Simulation summary

## hydrogenated amorphous silicon carbonitride (SiCN:H) with 39% H (modelled as Si36N22C28H54), reaction Si-CH3 + H2 → Si-H + CH4 of one molecule with one Si-CH3 bond, at one 1.85 Å bond picked for a low product, with the attacked Si bonded to 2 N and 2 C, and the leaving C to 3 H and 1 Si at angles of 108°, 110° and 114° to the bond, in the product
r2SCAN+rVV10 results
remark: the glass is a bond-switching model
separation between the Si under attack and the incoming molecule's attacking H: 1.49 Å